Computed values

Task: estimate the r²SCAN + T-matrix and Boltzmann transport result for Ir_Ga in monoclinic Ga2O3 (octahedral Ga position, charge q = 0, defect density 1e20 cm⁻³, BTE-RTA at 300 K) (remark: this method missed its lab check).
Answer: frequency at which the cumulative κL reaches 50% of its total 2.2 THz and Λph at 50% cumulative κph 76 nm

Task: estimate the r²SCAN-D4//ωB97X-D3(BJ) result for the gas-phase dissociative electron attachment e⁻ + MnCp(CO)(SMe2) → MnCp(SMe2)⁻ (as loosely held pieces) + CO (remark: not checked against measurements).
Answer: thermochemical threshold at 0 K 1.60 eV

Task: estimate the r²SCAN result for an O atom (bonded to 2 Ga and 1 Zn; 3.44 Å from the defect) at an O vacancy holding one H (charge +1; as H on metal; the missing O was bonded to 4 Zn; nearest metals Zn at 1.7 Å, Zn at 1.9 Å, Zn at 2.1 Å, Zn at 2.4 Å and Zn at 3.4 Å) in amorphous GaZnO_x (Ga/Zn = 1/2) (remark: such values missed their lab check; a learned potential made the glass; the sign means little, as η is near 1).
Answer: ¹⁷O C_Q 4.47 MHz and asymmetry ηQ of the quadrupole coupling tensor 0.94

Task: estimate the HSE06 result for a near-interface O interstitial at Al2SiO5 on GaN(0001) (1.3 Å into the GaN from interface 2, the N face, (000-1), of GaN against Al2SiO5, bonded to 4 Ga at charge +2, bonded to 3 Ga at charge -2) (remark: one site in one model; includes a wider rearrangement of the stack; the defect moves or rebonds away from this site; its depth differs with its charge; this method missed its lab check).
Answer: U_eff = E(q+1) + E(q−1) − 2E(q) at q = +1 -0.46 eV

Q: What does ωB97M-V//ωB97X-D3(BJ) give for gaseous Ni(OH)(dmap) (name: (1-dimethylamino-2-propoxo)(hydroxo)nickel) (remark: spin-contaminated)?
A: The O 2p character of the vertically ionized orbital is 32 %, the Ni 3d character of the vertically ionized orbital is 26 %, the N 2p character of the vertically ionized orbital is 23 %, the Ni 4s character of the vertically ionized orbital is 5 %, the H 1s character of the vertically ionized orbital is 5 % and the RMS radius of the vertically ionized orbital is 1.8 Å.

Q: What does HSE06 ΔSCF on r²SCAN+rVV10 geometries give for a Si atom (in Cl4Si2; bonded to 3 Cl and Si, and to N of the surface) of reacted Si2Cl6 (split into Cl4Si2 (on N and Si) and 2 × Cl (on Si)) on bare β-Si3N4(0001) (coverage 0.67 per nm²) (remark: not checked against measurements; the surface is metastable, as it has a lower form; other products may be lower)?
A: The Si 2p3/2 BE shift (reference: Si attached to Si and 3 Cl in Si2Cl6 vapor) is -0.68 eV.

Q: What does r²SCAN+rVV10 give for the reaction NH3(g) → N(surface) + 3/2 H2(g) on initially adsorbate-free CoSi2(111) with an outermost Si-Co-Si trilayer, bearing 16.4 adsorbed N atoms per nm² (simulation cell with a 1.10 nm² cross-section parallel to the surface) (remark: not checked against measurements; a rebuilt layer, which a real surface needn't reach; r2SCAN+rVV10's magnetism here may be an artefact)?
A: The coverage-averaged reaction energy, 0 → this coverage is -0.39 eV.

Task: estimate the optB88-vdW//rev-vdW-DF2 result for the dissociation of SiHBr* into SiBr* and H* on the Si-terminated HfSi(210) surface (lattice parameters b < c < a) (remark: the same calculation in rev-vdW-DF2 missed its lab check).
Answer: activation energy from the adsorbed reactant 0.44 eV

Task: estimate the RPBE result for H diffusion along the Σ5(310)[001] symmetric tilt GB in bcc Mo (remark: the same calculation in r2SCAN missed its lab check).
Answer: Q along [001] (formation + migration) 0.39 eV, Q along [1-30] (formation + migration) 0.42 eV, activation energy in the easiest direction minus the bulk value 0.23 eV and activation energy in the easiest direction minus the bulk value, plus the segregation energy -0.51 eV

Task: estimate the r²SCAN+rVV10 result for the etch step (*Ge)2(*SiH)Ge• + HCl(g) → (*Ge)2(*SiH)GeCl + H(g) (the dangling bond taking Cl from HCl) on hydrogen-passivated Si0.5Ge0.5(100)-2×1 surface with a single H bonded to every dimer atom (computational cell spanning 1.22 nm² in the surface plane) (remark: one random arrangement of the alloy).
Answer: ZPE correction to the activation energy from the adsorbed state -0.15 eV, ZPE correction to ETS (referenced to the separated reactants) -0.14 eV, zero-point contribution to the adsorption energy of the reactant 0.02 eV and ΔE_ZPE (separated reactants → separated products) -0.15 eV

Task: estimate the r²SCAN+rVV10 result for the etch step (*Ge)Ge(OH)3 + H2O(g) → *GeH + Ge(OH)4(g) (H2O breaking the last Ge-Ge back bond; once the site has reacted with 2 H2O) on H-Ge(100) surface (2×1, 1 H on each dimer atom) (computational cell spanning 1.28 nm² in the surface plane) (remark: so low a frequency is only rough).
Answer: lower bound on the wavenumber of the unstable (imaginary) mode at the TS 57 cm^-1

Q: What does HISS + one-dimensional multiphonon theory with HSE06 coupling give for C_La in hexagonal La2O3 (total magnetic moment 2 μB for q = +3 and 1 μB for q = +2) (remark: the same atoms are lower as another defect; the host also self-traps holes; such values missed their lab check badly, and real capture can be far faster)?
A: The direct NMP hole capture cross section, 300 K, charge state +2 is 2.4e-18 cm².

Task: estimate the r²SCAN+rVV10 result for the reaction O-H* + O-AlMe2* → (O)2AlMe* + CH4 (later ligand exchange; following O-H* + AlMe3 → O-AlMe2* + CH4; the grafted Al is bonded to two O and one OH of the surface) on hydroxylated m-HfO2(001) slab carrying 7.6 bridging OH groups per square nanometre (calculated in a cell of 1.06 square nanometers) (remark: other bonds change too).
Answer: zero-point correction to the reaction energy to the separated products -0.05 eV

Q: What does rev-vdW-DF2 give for a bilayer of BiTeBr (Te-Bi-Br from the bottom) on BiTeBr (Br-Bi-Te from the bottom) in AcB AcB stacking (stacking notation starts at the bottom, capitals mark anions) (remark: not checked against measurements)?
A: The interlayer shear frequency ωS in the rigid-layer model is 16.0 cm^-1 and the LB mode frequency (rigid-layer approximation) is 22.1 cm^-1.

Task: estimate the ωB97M-V/C-PCM//B3LYP-D4 result for the aqueous cleavage of the Si-Sn bond of SiH2(OH)-SnH3 (a cluster model of SiGeSn) by HF2⁻ (3 further explicit waters, etchant at 1 mol/L, associative path) (remark: this method missed its lab check; the change with temperature is unreliable; rough, as its top isn't a saddle).
Answer: log10 of the reaction rate per bond in 1/s from the Eyring equation at 80 °C with 1 M etchant 5.4

Q: What does rev-vdW-DF2 give for an ordered monolayer of the phosphonic acid C11H25O4P (R-PO(OH)2 → RPO3H* + ½ H2, R = 11-hydroxyundecyl) on pristine Pt(111) (grafting density 4.28 molecules/nm², 2 per simulation cell) (remark: this kind of calculation missed its lab check; such changes were mostly too negative)?
A: The work function difference (coated minus uncoated) is -0.79 eV.